First-principles data

DFT (PBE) run on Fe4Co (Fmmm) (remark: doubtful) finished: average DOS within approximately ±0.2 eV of the Fermi level = 0.815 states/eV per atom